DFT results

We ran HSE06 hybrid DFT on TiCo₂Al₂ in #160 and found that its near-Fermi-level density of states (DOS, window half-width ≈ 0.2 eV) is 0.313 states/eV per atom, its spin polarization near the Fermi level is -24.84 % and its highest spin moment of any atom is 1.810 μ_B.